DFT results

Crystal  Symmetry  System  Functional  Remark  Surface energy [J m⁻²]
ClHOSr  P63mc, no. 186  (11-20) surface, 8.2 Å film  PBEsol  -  0.47
GaIn2N5Sc2  C2/m, no. 12  (100) surface, 18.4 Å film  BLYP  doubtful: it includes the strain energy of another functional's geometry  1.93
Ag5Se  P-62m, no. 189  (10-10) surface, 13.1 Å film  HISS  doubtful: it includes the strain energy of another functional's geometry  0.50
Bi2CaZn2  P-3m1, no. 164  (10-11) surface, 3.5 Å film  HSE06  doubtful: it includes the strain energy of another functional's geometry  0.35
Sr4Ca3Au2  C2/m  (010) surface, 6.2 Å film  BEEF-vdW  doubtful: it includes the strain energy of another functional's geometry  0.51
Cu2Ge2U  I4/mmm, no. 139  (100) surface, 4.0 Å film  r2SCAN  -  1.47
CaRh2Si2  I4/mmm, no. 139  (100) surface, 6.1 Å film  SevenNet-0 (machine-learned potential)  -  1.38
MoZn3  P63/mmc, no. 194  (0001) surface, 11.1 Å film  r2SCAN  -  1.84
EuKO3Pd  C2/m, no. 12  (100) surface, 12.6 Å film  HISS  doubtful: it includes the strain energy of another functional's geometry  0.70
CuO3V  Cm, no. 8  (010) surface, 7.8 Å film  r2SCAN  doubtful: it includes the strain energy of another functional's geometry  0.92
Al2CuNi2  R3m, no. 160  (11-20) surface, 8.0 Å film  r2SCAN  -  1.72
Ca2MnBiO6  C2/m  (010) surface, 5.6 Å film  PBEsol  not the ground state  0.54
Al2GeSe  I-42d, no. 122  (110) surface, 8.1 Å film  LDA  doubtful: it includes the strain energy of another functional's geometry  0.77
MoNi2Si3  R3m, no. 160  (11-20) surface, 7.5 Å film  HSE06  doubtful: it includes the strain energy of another functional's geometry  1.96
IrZnIn2  P63/mmc  (11-20) surface, 11.1 Å film  HSE12  doubtful: it includes the strain energy of another functional's geometry  1.14
InLaMgSr  F-43m, no. 216  (110) surface, 11.2 Å film  PET-OMAD-S (machine-learned potential)  -  0.54
PSb2Y3  I4/mmm, no. 139  (100) surface, 6.3 Å film  PBEsol  -  1.28
Ag4Pd5Pt  P4/mmm, no. 123  (110) surface, 3.9 Å film  MACE-MPA-0 (machine-learned potential)  -  1.22
ordered Zr0.5Ti0.5N  P-3m1, no. 164  (10-10) surface, 9.0 Å film  PBEsol  -  2.80
Ge3Rh5  Pbam, no. 55  (100) surface, 5.4 Å film  r²SCAN+D3(BJ)-ATM  doubtful: it includes the strain energy of another functional's geometry  1.90
MgPbSSe  P-6m2, no. 187  (11-20) surface, 4.0 Å film  PET-OMat-S (machine-learned potential)  -  0.13
Co5Pt4  I4/mmm, no. 139  (100) surface, 7.8 Å film  MACE-MPA-0 (machine-learned potential)  -  2.27
H6PtRb2  Fm-3m, no. 225  (110) surface, 6.0 Å film  TPSS  doubtful: it includes the strain energy of another functional's geometry  0.16
HgSe3Zn2  Cc, no. 9  (010) surface, 18.5 Å film  PET-OMat-S (machine-learned potential)  -  0.21
AgCl3Mg  P21/m, no. 11  (010) surface, 13.0 Å film  HSE06  doubtful: it includes the strain energy of another functional's geometry  0.19
BBiS4Sr  C2/m, no. 12  (110) surface, 11.2 Å film  PBEsol  doubtful: the cell, or its vacuum, may be too small for this result  0.38
AsIrZr  Imm2, no. 44  (100) surface, 8.3 Å film  r²SCAN+rVV10  doubtful: it includes the strain energy of another functional's geometry  2.03
Cd2ZnS3  P63mc  (10-10) surface, 3.5 Å film  HSE06  -  0.26
ordered Li2S0.5Se0.5  P4/mmm, no. 123  (101) surface, 10.0 Å film  vdW-DF2  doubtful: it includes the strain energy of another functional's geometry  0.36
Li2BaCaP2  P-3m1  (11-20) surface, 11.0 Å film  r²SCAN+SOC  doubtful: it includes the strain energy of another functional's geometry  0.78
Ga2Ru2V3  R-3m, no. 166  (10-11) surface, 7.2 Å film  r2SCAN  -  2.89
Ga2Mg  I4/mmm, no. 139  (110) surface, 10.7 Å film  GAM  -  0.69